Zr2TaC2Sb2 [R-3m] | DFT-r2SCAN | formation energy: -0.7 eV per atom
NaDyO2 [R-3m] | DFT-r2SCAN | formation energy: -3.1 eV per atom
ScZr2VN4 [Cmmm] | DFT-r2SCAN | formation energy: -1.8 eV per atom
NaMg4Ti [Pmma] | r²SCAN+rVV10 | formation energy: 0.1 eV per atom
K6NaLiSi8 [P2_13] | DFT-HSE06 | formation energy: -0.1 eV per atom
CuMg14BS16 [Cm] | r²SCANh | formation energy: -1.5 eV per atom
Sr3Al2Si3O12 [Ia-3d] | DFT-r2SCAN | formation energy: -3.2 eV per atom
ScTi3Ni3Pt9 [P4/mmm] | DFT-r2SCAN | formation energy: -0.9 eV per atom
Ag10GaAl5F28 [P4/m] | r²SCAN+rVV10 | formation energy: -2.6 eV per atom
CsAsS2 [C2/m] | r²SCAN+rVV10 | formation energy: -0.7 eV per atom
NaLiCuAl4Si2 [I4mm] | DFT-r2SCAN | formation energy: -0.2 eV per atom
Ge5Se4S [Cm] | DFT-r2SCAN | formation energy: -0.2 eV per atom
Ni12GaTe20Br3 [P-3m1] | r²SCAN+rVV10 | formation energy: -0.3 eV per atom
Ca8Ga15AlO32 [Pm] | DFT-r2SCAN | formation energy: -2.5 eV per atom
Tl2WO6 [P2/c] | r²SCAN+rVV10 | formation energy: -1.5 eV per atom
Cs3Sc8Zr4O8N8 [R-3m] | r²SCAN+rVV10 | formation energy: -2.7 eV per atom
CuAl2SnSiAs5 [P1] | DFT-r2SCAN | formation energy: -0.3 eV per atom
Li4RhH4F [I4/m] | DFT-r2SCAN | formation energy: -0.8 eV per atom
Ag5PbF8 [I-4] | DFT-r2SCAN | formation energy: -1.5 eV per atom
MnUO4 (manganese uranate) [Cmmm] | r²SCAN+U | formation energy: -3.0 eV per atom
MgPdIn [F-43m] | DFT-PBEsol | formation energy: -0.4 eV per atom
Nb49Ge15 [P1], no spin | DFT-r2SCAN | formation energy: -0.3 eV per atom
GaB26As27 [C2] | DFT-r2SCAN | formation energy: -0.1 eV per atom
Hf2CuGe2PS [P4/nmm] | DFT-PBEsol | formation energy: -0.9 eV per atom
ScTaRe3Al [P6_3mc] | DFT-r2SCAN | formation energy: -0.4 eV per atom
TiOs3Si2 [P-3m1] | DFT-r2SCAN | formation energy: -0.6 eV per atom
Ag2CrS2F [P-3m1] | DFT-r2SCAN | formation energy: -0.9 eV per atom
ZrNbGa2Al2 [C2/m] | DFT-r2SCAN | formation energy: -0.5 eV per atom
FeCo3Si4 [R3] | DFT-r2SCAN | formation energy: -0.4 eV per atom
Ba2HoBiO6 [R-3] | DFT-r2SCAN | formation energy: -2.7 eV per atom
Cu2TiO3 [Cm] | DFT-r2SCAN | formation energy: -1.9 eV per atom
LiWN2 [P63/mmc] | DFT-r2SCAN | formation energy: -0.7 eV per atom